When Sc5Zr3N8 in No. 166 is calculated with a search for other structures (r²SCAN, from learned potentials' guesses), the height above the crystal of the lowest other structure that a search finds is -5 meV per atom.
We ran r²SCAN on RbTlSe3 in Cmc21 and found that its density is 5.42 g/cm³, its energy above competing phases is 31 meV/atom and its cohesive energy is 2.70 eV/atom.